DFT results

| compound | symmetry | functional | remark | total Fermi surface area, summed over both spins [Å⁻²] | average Fermi velocity [×10⁵ m/s] | electronic density of states at the Fermi energy, N(EF) [states/(eV atom)] |
|---|---|---|---|---|---|---|
| Ni3Sn4 | C2/m | RPBE | not checked against measurements | 21.1 | 6.37 | 0.425 |